Compound & Symmetry & System & Functional & Calculated band gap [eV] \\
\hline
B₂NP & Pmn2₁, no. 31 & (100) surface plane, 4.3 Å film & MS0 & 1.26 \\
ZrRuCoGa & F4̄3m, no. 216 & (110) surface plane, 10.8 Å film & r²SCAN & 0.00 \\